[PBEsol + spin-orbit coupling + Landauer transport] Si at the Σ5 (310)[001] symmetric tilt boundary in body-centred cubic W, interstitial site, solute coverage 1.26 atoms/nm² (remark: the same calculation in r2SCAN missed its lab check on pure metals' clean boundaries; may not be converged): segregation-induced change in GB specific resistance = 0.010 fΩ m², AR = 1.25 fΩ m², mean probability of electron backscattering at the interface = 50.2 %, areal Landauer conductance = 0.4018 ×10¹⁵ S/m²
[ωB97X-D3(BJ)] the transition state of the gas-phase ligand exchange MoH(O)2Cl + SiH4 → MoH2(O)2 + SiH3Cl, singlet path: Si···Cl separation in the nascent bond = 2.35 Å, Mayer's bond order for the nascent silicon-chlorine bond = 0.62
[rev-vdW-DF2] Ni(Me-amd)2 adsorbed on Ni/Si-terminated NiSi(111) precovered with 3.9 I per nm², 1.54 nm² cell, Me-amd: N,N'-dimethylacetamidinate (remark: the surface itself rearranges; the layer rearranges into a higher form than its reference, and a lower one may exist; an adsorbed state may be short-lived; it may split as it lands): shortest Ni-Si distance (adsorbate Ni, surface Si) = 2.17 Å, shortest Ni(adsorbate)–Ni(surface) bond length = 2.51 Å, shortest N-Ni distance (adsorbate N, surface Ni) = 2.04 Å, shortest N-Si distance (adsorbate N, surface Si) = 1.84 Å, length of the longest C-N bond within the adsorbed species = 1.47 Å, C-C bond length of the adsorbed species = 1.50 Å
[HSE06 on r2SCAN geometries] amorphous InGaZnO_x (In/Ga/Zn molar ratio 3/1/1), O atom (bonded to 2 In and 1 Zn; 3.83 Å from the defect) at interstitial H (charge -1; as a hydroxyl; nearest metals Zn at 2.4 Å, In at 2.6 Å, Ga at 2.6 Å, In at 2.7 Å and In at 2.9 Å) (remark: such values missed their lab check; a learned potential made the glass; metals trap two of the electrons, and in HSE06 such forms are almost never as stable as charge +1; includes a lasting rearrangement of the glass): ¹⁷O quadrupolar coupling constant C_Q = 4.42 MHz